DFT results

Crystal, Symmetry, Case, Method, Remark, Enthalpy of formation [eV per atom]
Lu4GaNbO10, "Cc, monoclinic", -, SevenNet-0+D3(BJ) (machine-learned potential), -, -3.18
Pb2SnTiO6, "Fm-3m, cubic", -, GGA-PBE, -, -1.78
InTi2S4I, P4/mmm, -, SevenNet-l3i5 (machine-learned potential), -, -0.82
ordered Bi2Te0.5Se2.5, -, sheet, SevenNet-l3i5 (machine-learned potential), -, -0.37
Sr2ZrTiO6, "P4/mbm, tetragonal", -, PW91, -, -3.40
SnPb2SeTe2, "P3m1, trigonal", -, PET-OMat-S (machine-learned potential), doubtful: it includes the strain energy of another functional's geometry, -0.41
L11 CuNi, "R-3m, rhombohedral", -, GGA-PBEsol, -, 0.01
Al2YScO6, "P3m1, trigonal", -, GGA-PBE, -, -2.90
ordered Si0.75Ge0.25O2, "C2, monoclinic", -, GGA-PBEsol, -, -2.58
Hf2MoSi6, "I4/mmm, tetragonal", -, GGA-PBEsol, -, -0.49
SrMoO2S, "P4/mmm, tetragonal", -, GGA-PBEsol, -, -1.94
Hg3SeTe2, "P3m1, trigonal", -, vdW-DF-cx, doubtful: it includes the strain energy of another functional's geometry, -0.15